Simulation summary

Within DFT-PBE, a (001)-oriented slab of potassium fluoride (KF) (≈14 Å thick, K → Ag substitution at the outermost K sites) is found to have a conduction band minimum below the vacuum level of 4.5 eV.
Within PET-MAD-S 1.6 (machine-learned potential), gallium aluminum arsenide (GaAl3As4) in Pm, #6 is found to have a VRH shear modulus G of 39.71 GPa, a Young's modulus (Voigt–Reuss–Hill average) of 99.72 GPa, a νH of 0.256, a Vickers hardness predicted by an empirical model of 5.996 GPa, a longitudinal sound velocity vl (polycrystalline) of 5.446 km s⁻¹ and an aggregate shear-wave velocity VS of 3.121 km s⁻¹.
A two-dimensional crystal of Al2SeS was studied in RPBE (remark: doubtful), where its ionization potential equals 6.0 eV.
A neutral Sb vacancy (V_{Sb}) (site 1 of 3) in GaIn3PSb3 in Pmm2, #25 (32 atoms/cell) was studied in DFT-PBEsol, where its average outward relaxation of the first-neighbor shell around the defect equals -0.241 Å and its maximum change in position of a host atom equals 0.735 Å.
Within DFT-PBEsol, the (110) facet of manganese cobalt boride (MnCoB4) in Pmm2, #25 (4.7 Å thick film) (remark: doubtful) is found to have an average nearest-neighbor distance of 1.773 Å, a z_max − z_min of the slab's atomic positions of 3.039 Å and a min. internuclear distance of 1.658 Å.
Within HSE03, a (11-20)-oriented Al2PAs surface in R3m, #160 (7.9 Å thick film) is found to have a calculated band-gap energy of 1.8 eV.
Within LAK, the (010) surface of SiGeO4 in Cmmm (15.5 Å film) (remark: doubtful: it includes the strain energy of another functional's geometry) is found to have a γ_surf of 1.3 J/m².
Within MACE-MPA-0 (machine-learned potential), Cl replacing S (Cl_{S}) (site 2 of 3) in WNbS3Te in P3m1, #156 (site fraction 1/12) (remark: doubtful: it includes the strain energy of another functional's geometry) is found to have a ΔE_sub of -0.6 eV.
Within PET-OMat-S (machine-learned potential), the (100) facet of hafnium cobalt nickel silicide (HfCoNiSi2) in I-4m2, #119 (5.5 Å thick film) is found to have a γ_surf of 2.2 J/m².
Within DFT-r2SCAN, the (100) facet of yttrium silver telluride (YAgTe2) in P-421m, #113 (13.8 Å thick film) is found to have a conduction band minimum below the vacuum level of 4.5 eV.
Within DFT-PBEsol, the (11-20) facet of scandium indium carbide (ScIn3C3) in P-6m2, #187 (7.6 Å thick film) is found to have an electronic density of states near the Fermi level (within about 0.2 eV) of 0.329 states/eV per atom.
Within DFT-PBEsol, a neutral Rh vacancy (V_{Rh}) in intermetallic TiRh3 in Pm-3m, #221 (32 atoms/cell) is found to have an electronic density of states near the Fermi level (within about 0.4 eV) of 0.912 states/eV per atom.